Simulation summary

amorphous In-Ga-Zn oxide (In:Ga:Zn = 1:1:2), Ga atom (with a share of the trapped electrons; neighbours O at 1.90, 1.93 and 2.14 Å; nearest metal Ga at 2.55 Å; 1.46 Å from the defect) at an O vacancy (charge 0; the missing O was bonded to 2 Ga and 1 Zn; nearest metals Ga at 1.5 Å, Ga at 1.8 Å, Ga at 3.2 Å, Zn at 3.3 Å and Zn at 3.4 Å) by HSE06 on r2SCAN geometries (remark: such values missed their lab check; a learned potential made the glass; includes a lasting rearrangement of the glass; the sign means little, as η is near 1) → quadrupole interaction constant C_Q of the ⁷¹Ga nucleus -22.9 MHz, EFG tensor asymmetry 1
InGaZnO4 in P2/m, pair made of an O interstitial and H at an interstitial site, with its cations ordered, net spin 1 μB at charge 0 and 0 μB at charge -1 by HSE06 hybrid DFT (remark: one charge is never the lowest (negative U)) → ΔQ (0/-1) 6.08 amu^½ Å, peak atomic displacement for the 0/-1 charge-state pair 0.54 angstrom
alpha-cristobalite SiO2 (101) surface, single silanol coverage 4.9 /nm², reaction O-Hf(NEtMe)3* + H2O + H2O → O-Hf(NEtMe)2(OH)* + HNEtMe + H2O (co-reactant's ligand exchange; following O-H* + Hf(NEtMe)4 → O-Hf(NEtMe)3* + HNEtMe; the grafted Hf is bonded to one O and one OH of the surface), 1.63 nm² cell by transition-state theory on HSE06-D3(BJ)//r2SCAN+rVV10 (remark: r2SCAN+rVV10 missed its lab check on barriers; the products lie above the transition state) → common logarithm of the rate constant in s⁻¹ for the adsorbed reactant to cross the barrier at 100 °C 6.6, common logarithm of the rate constant in s⁻¹ for the adsorbed reactant to cross the barrier at 200 °C 7.6, common logarithm of the rate constant in s⁻¹ for the adsorbed reactant to cross the barrier at 300 °C 8.2, common logarithm of the rate constant in s⁻¹ for the adsorbed reactant to cross the barrier at 400 °C 8.6
an extra Na atom in amorphous TiSi, relaxed from the largest voids, mean over sites by RPBE on r2SCAN geometries (remark: not checked against measurements; a learned potential made the glass) → formation energy with μ_Na = E(bulk Na) 1.91 eV